First-principles data

Formula	Symmetry	Method	Voigt–Reuss–Hill shear modulus [GPa]	Polycrystalline Young's modulus (Hill) [GPa]	ν (Hill average)	Isotropic aggregate VP [km s⁻¹]	S-wave velocity of the polycrystalline material [km s⁻¹]	Debye temperature from elastic wave velocities [K]
Mg2CdO3	C2/c	MACE-MPA-0 (machine-learned potential)	73.18	186.0	0.271	6.670	3.741	556.3